First-principles data

1. siderite (FeCO3): HSE06+D3 (remark: D3 may have made this false) formation energy -1.62 eV/atom [measured: formation enthalpy = -740.6 kJ/mol (298 K)]
2. langasite-type Sr3Ga3TaSi2O14: revPBE (remark: of the electrons alone, at long wavelengths) refractive index 1.84, birefringence 0.0668